- orthorhombic IrPd2Ni3Si3 [#38]: r²SCAN+rVV10 (remark: doubtful: it includes the strain energy of another functional's geometry) mixing energy relative to PdNiSi and IrNiSi in the P-62m structure -3.907 meV per atom